Compound & Space group & Method & Volume [Å³ per atom] \\
\hline
F₃O₃Tl₃W & Pc & r²SCAN+rVV10 & 17.8 \\
As₄BaMgMn₄ & I4̄m2 & DFT (r2SCAN) & 22.6 \\